formula	space group	system	method	d_min(Ta–Ta) [Å]	minimum Ta–Zr nearest-neighbor distance [Å]	minimum Ta–N nearest-neighbor distance [Å]	d_min(Zr–Zr) [Å]	minimum Zr–N nearest-neighbor distance [Å]	d_min(N–N) [Å]
cubic ZrN	Fm-3m, No. 225	randomly distributed Ta_Zr substitutional defects, concentration 24% on the zirconium sublattice, 12.0 per 100 sites overall	DFT (PBEsol)	3.05	3.08	2.15	3.13	2.22	2.97